Sr3NdO4 [Pm-3m, cubic] / r²SCAN / transparency bandwidth above the lowest plasmon energy: 2.71 eV / spectral bandwidth of optical hyperbolicity: 0.00 eV / chroma C*: 66 / lightness L*: 45 / a* (+ red, − green): 38 / b* (yellowness/blueness): 55
CaAg6 [I4/mmm] / GGA-PBEsol / room-temperature resistivity: 5.8 μΩ·cm
AgCd2GaTe4 [I-42m, tetragonal] / HSE / computed smallest direct band-gap energy Eg,dir: 1.41 eV
RhH3 [Immm, orthorhombic] / r2SCAN+rVV10 / ρ_calc: 6.61 g/cm³ / cohesive energy Ec: 3.20 eV/atom / electronic DOS g(EF): 0.166 per eV per atom
I-copper tungsten selenide / HSE / computed smallest direct band-gap energy Eg,dir: 2.28 eV
Sc2Pd4SnGe [P4/mmm, tetragonal] / GGA-PBEsol / magnetic moment: 0.00 μ_B/atom
Ca3Co2O7 [Cmc21, orthorhombic] / r²SCAN / shear modulus: 70 GPa / Young's modulus: 184 GPa
RhSn [P-62m, hexagonal] / r²SCAN / formation energy from the elements: -0.49 eV/atom
V6GaAs [Pm-3, cubic] / r2SCAN+rVV10 / ρ_calc: 7.11 g/cm³ / energy relative to the most stable decomposition products: 23 meV atom⁻¹ / cohesive energy Ec: 4.84 eV/atom / electronic DOS g(EF): 1.27 per eV per atom
ZrGeSi [Cmcm, orthorhombic], (131) surface / r²SCAN / work function φ: 4.32 eV
Ba4Ca2NdAgHf8O24 [Pm, monoclinic] / r²SCAN / B0: 164 GPa
MoO3 (molybdenum(VI) oxide) [Cc, monoclinic] / r2SCAN+U / shear modulus: 27 GPa / Young's modulus: 64 GPa
Li2MgSiO4 (lithium magnesium orthosilicate) [I-4, tetragonal], temperature: 300 / Boltzmann equation in r2SCAN / average κL (r2SCAN, 300 K): 17.4 W m⁻¹ K⁻¹ / lowest principal lattice thermal conductivity at 300 K from the phonon Boltzmann equation with r2SCAN force constants: 15.17 W m⁻¹ K⁻¹ / lattice thermal conductivity anisotropy ratio κ_max/κ_min at 300 K (BTE, r2SCAN): 1.44 / average frequency-normalised phonon linewidth at 300 K (Boltzmann transport, r2SCAN): 1.04 % / fractional contribution of intermode tunnelling to κph at T = 300 K from the phonon Boltzmann equation in r2SCAN: 1.78 %
Pt2GaSe2 [P63/mmc, hexagonal] / rev-vdW-DF2 / formation energy from the elements: -0.35 eV/atom
V2MoO8 [Cmm2, orthorhombic] / HSE06, on the structure from r2SCAN+rVV10, of the electrons alone, at long wavelengths / HSE06 birefringence: 0.570 / n (HSE06): 2.284
MnTiGeO5 [P-1] / r2SCAN+U, with HSE06's ε∞ / maximum phonon frequency ω_max at Γ (with NAC): 874 1/cm / static birefringence: 0.79
NaGaSnN2 [P63mc], (0001) surface / r²SCAN / surface energy σ: 0.95 J/m2
Hf2BeB3 [P-6m2, hexagonal], spin-orbit: if heavy / the bands' velocities (r2SCAN, with PBEsol's spin-orbit correction) / bare plasma frequency from the r2SCAN functional, after any correction for spin-orbit effects: 6.06 eV
KFeO2 [Pbca], temperature: 300 / Boltzmann equation in r2SCAN+U / r2SCAN+U BTE mode-averaged phonon linewidth normalized by frequency at 300 K: 9.00 %
CsKAl2O4 [Pca21, orthorhombic] / r²SCAN / ρ_calc: 3.81 g/cm³ / energy relative to the most stable decomposition products: 22 meV atom⁻¹ / cohesive energy Ec: 5.28 eV/atom
K5InSe4 [Pbca, orthorhombic] / r2SCAN+rVV10 / computed electronic band gap: 2.25 eV
Na2AgSb [Cmcm, orthorhombic] / r2SCAN+rVV10 / formation energy from the elements: -0.42 eV/atom
Al7Sb9 [R3m] / r2SCAN+rVV10 / formation energy from the elements: -0.10 eV/atom
B27 hafnium monoboride / r²SCAN / ρ_calc: 12.17 g/cm³ / energy relative to the most stable decomposition products: 14 meV atom⁻¹ / cohesive energy Ec: 7.07 eV/atom / electronic DOS g(EF): 0.37 per eV per atom [experimental value: density 12.19 g/cm³ (orthorhombic, theoretical density)]
In3AsSe6 [P-1, triclinic] / r2SCAN's bands fitted to HSE06's (with spin-orbit coupling) / E_CBM − E_VBM of the bands used (HSE06+SOC): 1.40 eV
CaTa2O6 (calcium metatantalate) [Pnma, orthorhombic] / r²SCAN / formation energy from the elements: -3.29 eV/atom
Ca2Y2Sc2ZrTiO12 [Pc, monoclinic] / r²SCAN / volume: 12.2 Å³ per atom
TaSi2 [I4/mmm], (102) surface / r²SCAN / work function φ: 4.63 eV [experimental value: TaSi2 (P6222): work function 4.71 eV (298 K)]
Ag2MgGeTe4 [Pmn21] / r²SCAN / ρ_calc: 5.35 g/cm³ / energy relative to the most stable decomposition products: 7 meV atom⁻¹ / cohesive energy Ec: 2.88 eV/atom
Zn4Sb7AsO16 [Pm] / r2SCAN+rVV10 / B0: 57 GPa
SnGe3O8 [Immm, orthorhombic] / r²SCAN / highest principal lattice thermal conductivity (LTC) at 300 K from an r2SCAN phonon BTE calculation: 29.41 W m⁻¹ K⁻¹ / κL(isotopically pure)/κL(natural) − 1 (r2SCAN, 300 K): 3.7 %
Hf2MoC3 [P63/mmc] / r²SCAN / shear modulus: 206 GPa / Young's modulus: 498 GPa